formula & symmetry & method & shortest In–S bond length [Å] & shortest Ce–S bond length [Å] & shortest Tl–S bond length [Å] \\
\hline
Tl4Ce3InS8 & R-3m & r²SCAN+rVV10 & 2.72 & 2.83 & 3.20 \\